Computed values

At the PBEsol level, PbZnH₆ in #166 (on the lattice of NiPbH6) shows a near-Fermi-level density of states (DOS, window half-width ≈ 0.2 eV) of 0.173 states/eV per atom. According to HSE06+D3, Ga4Te2SeS in Pm (-1% uniaxial strain along [010]) has a volume of 27.2 Å³ per atom. At the PET-OMAD-S (machine-learned potential) level, Cu₂Pt₃Mo in #123 (+1% biaxial strain in the (001) plane) shows a strain energy per atom of 1.876 meV/atom and a half-trace of the in-plane stress tensor (compression negative) of 2.138 GPa. According to PBEsol, ordered Cd₀.₂Hg₀.₆Mg₀.₂Se in #44 (at 3 GPa) (remark: doubtful) has an extinction coefficient κ (λ = 589 nm) of 0.832.